Calculated properties

formula  symmetry  case  theory  remark  result
bare α-MoO3(010)  -  ligand transfer O* + PF5 → O-PF4* + F*, which hands F to a top Mo atom (originally bonded to 6 O), 1.29 nm² cell  ωB97M-V//r²SCAN+rVV10  not checked against measurements; the slab may be too thin  adsorption energy of the unreacted molecule (negative = exothermic) -0.29 eV
CF/m-ZrO2(-111) (clean surface)  -  molecular adsorption, coverage 0.75 nm⁻²  rev-vdW-DF2//r²SCAN+rVV10  not checked against measurements; at best metastable, as a reacted form is lower in r2SCAN+rVV10; a bond of the surface opens  Ead (negative values indicate attraction to the surface) -2.51 eV
amorphous In-Ga-Zn oxide (In:Ga:Zn = 3:2:1)  -  In atom (bonded to 5 O; to 6 O without the defect; 3.64 Å from the defect) at interstitial H (charge +1; as a hydroxyl; nearest metals Ga at 2.5 Å, In at 2.7 Å, Zn at 2.8 Å, Ga at 3.1 Å and In at 3.1 Å)  HSE06 on r²SCAN geometries  such values missed their lab check, which had only other elements; a learned potential made the glass; includes a lasting rearrangement of the glass  ¹¹⁵In quadrupolar coupling constant C_Q -353 MHz
amorphous In-Zn oxide (In:Zn = 1:2)  -  O atom (bonded to 3 In and 1 Zn; to 4 In without the defect; 3.26 Å from the defect) at interstitial H (charge -1; as H on metal; nearest metals Zn at 1.6 Å, Zn at 1.9 Å, In at 2.2 Å, Zn at 3.0 Å and In at 3.4 Å)  r²SCAN  such values missed their lab check; a learned potential made the glass; usually not the lowest form at this charge  ¹⁷O quadrupolar coupling constant C_Q 2.21 MHz; quadrupolar asymmetry parameter ηQ 0.87
bixbyite diindium trioxide  Ia-3  Hg substitutional on In, In site surrounded by 6 O atoms averaging 2.19 Å away, m_tot(q = 0) = 1 μB, m_tot(q = -1) = 0 μB  HSE06  such energies were too low in their lab check  vertical optical emission energy, conduction band to defect, charge 0 before capture 0.17 eV; vertical excitation energy from the defect level to the CBM, initial charge state -1 1.83 eV
silicon-doped c-BN (F-43m) (Si on 3.12% of N sites, 2.7×10²¹ Si atoms per cm³)  -  neutral impurities periodically arranged on sites of 3m symmetry, undoped crystal's r2SCAN cell dimensions, no spin-orbit interaction  r²SCAN  not checked against measurements; another form is close in energy, and other methods may prefer it  silicon character of the conduction band edge 4.1 %; exchange splitting of the conduction band minimum (minority minus majority spin) 0.043 eV
interstitial H near SiO2-covered polar faces of GaN  -  a-SiO2/GaN(0001) (Ga face) interface 1, 1.8 Å into the a-SiO2, 1 O bonded at q = +1, 1 Si bonded at q = -1  TASK  one site in one model; a metastable level in HSE06; includes a wider rearrangement of the stack; the H stays a proton, with its electrons on the stack's own atoms; the same calculation in HSE06 missed its lab check  ε(0/-1) − E_VBM, GaN 0.90 eV
the reaction Ta(NH2)(HI)I4* → Ta(NH2)I4* + HI* on N-terminated ε-TaN(10-11)  -  -  optB88-vdW//rev-vdW-DF2  the same calculation in rev-vdW-DF2 missed its lab check; further bonds break past the saddle  forward activation barrier from the adsorbed reactant 0.26 eV